Computed values

Q: What does transition-state theory on r2SCAN+rVV10 give for the reaction Hf(OtBu)4 → C16H35HfO4* + H* (by C-H scission; Hf(OtBu)4 = tetrakis(tert-butoxo)hafnium) at a full inhibitor layer of (dimethylamino)trimethylsilane (bound by SiMe3(NMe2) → SiC5H14N* + ½ H2; 2.0 per nm²), less one molecule per cell, on clean (110) surface of tungsten (in-plane cell area 1.48 nm², pressure of the gas 10 Pa) (remark: not checked against measurements; assumes that the H is carried off; with estimated vibrations)?
A: The log10 of the net rate per site in s⁻¹, ignoring competing reactions (150 °C) is 2.7, the log10 of the net rate per site in s⁻¹, ignoring competing reactions (250 °C) is 0.8 and the log10 of the net rate per site in s⁻¹, ignoring competing reactions (350 °C) is -0.5.